Calculated properties

formula  theory  remark  result
amorphous C90N5Si5 at 2.710 g/cm³  r2SCAN+rVV10  a learned potential made the glass  Young's modulus of elasticity 385 GPa; average number of nearest neighbors per atom 3.29; average bond length d$_{avg}$ 1.510 Å; formation energy 0.534 eV atom⁻¹; pressure 5.2 GPa
melt-quenched amorphous 52ZnO–30GeO$_{2}$–18SiO$_{2}$ (mol%)  r2SCAN+rVV10  a learned potential made the glass  density 4.515 g/cm^3; Young's modulus of elasticity 81.8 GPa; mean cationic coordination number ⟨CN⟩ 4.27; average bond length d$_{avg}$ 1.866 Å; formation energy -1.94 eV atom⁻¹
melt-quenched amorphous As$_{31}$S$_{43}$Se$_{26}$  r2SCAN with HSE06's shift  a learned potential made the glass  optical constant n at 1550 nm 2.549
melt-quenched amorphous 36.2Ta$_{2}$O$_{5}$–55.1TiO$_{2}$–8.7Bi$_{2}$O$_{3}$ (mol%)  r2SCAN meta-GGA  a learned potential made the glass  static k value 24.4
amorphous Al40.5Si26.5La22Y11 oxide  r2SCAN meta-GGA  a learned potential made the glass  formation energy -3.298 eV atom⁻¹
melt-quenched amorphous 72.6SiO$_{2}$–19.7B$_{2}$O$_{3}$–7.6Al$_{2}$O$_{3}$ (mol%)  r2SCAN+rVV10  a learned potential made the glass  density 2.109 g/cm^3; Young's modulus of elasticity 51.9 GPa; mean cationic coordination number ⟨CN⟩ 3.67; average bond length d$_{avg}$ 1.570 Å; formation energy -2.85 eV atom⁻¹
amorphous W50B40Si10  r2SCAN meta-GGA  a learned potential made the glass  density 13.89 g/cm^3; formation energy 0.0460 eV atom⁻¹
melt-quenched amorphous 64.6SiO$_{2}$–29.6MgO–5.8Al$_{2}$O$_{3}$ (mol%)  r2SCAN+rVV10  a learned potential made the glass  density 2.609 g/cm^3; Young's modulus of elasticity 86.6 GPa; mean cationic coordination number ⟨CN⟩ 4.25; average bond length d$_{avg}$ 1.772 Å; formation energy -2.99 eV atom⁻¹
amorphous Si70Al30 oxynitride with 60% N  r2SCAN with HSE06's shift  a learned potential made the glass  calculated E$_{Tauc}$ 4.87 eV; optical constant n at 633 nm 1.857
melt-quenched amorphous 85TiO$_{2}$-15TeO$_{2}$ (mol%)  r2SCAN meta-GGA  a learned potential made the glass  static k value 27.9
melt-quenched amorphous Hf$_{0.66}$Al$_{0.19}$Si$_{0.15}$O$_{0.762}$N$_{0.762}$  r2SCAN with HSE06's shift  a learned potential made the glass  calculated E$_{Tauc}$ 3.47 eV; optical constant n at 633 nm 2.277
melt-quenched amorphous Ge$_{5}$S$_{50}$Te$_{45}$  r2SCAN+rVV10  a learned potential made the glass  density 4.184 g/cm^3; Young's modulus of elasticity 17.2 GPa; average number of nearest neighbors per atom 2.21; average bond length d$_{avg}$ 2.465 Å; formation energy 0.0731 eV atom⁻¹